Calculated properties

compound & symmetry & theory & remark & result \\
\hline
MoReS2Te2 & Imm2 & LAK & doubtful: the average over energy may be far from the value at the Fermi level itself, and can even change the other way & N(E) within ~0.4 eV of E$_{F}$ 0.366 states/eV per atom \\
cubic ordered Al$_{0.75}$Ga$_{0.25}$N & Pm-3m, No. 221 & PBEsol & - & cell volume per atom 8.6 A^3/atom \\